DFT results

[ωB97M-V/SMD//B3LYP-D4] TS of Mo–O bond cleavage by OH⁻ in water, for the MoO2(OH)–OMoO2OH cluster model of MoO3, 2 further explicit waters, etchant at 1 mol/L, hydrolysis; at this point: Mo-O breaks: Mo-O Wiberg bond order (bond to the leaving group) = 0.06, intrinsic atomic orbital charge on the central Mo = 1.93 e, intrinsic atomic orbital charge on the leaving O = -0.80 e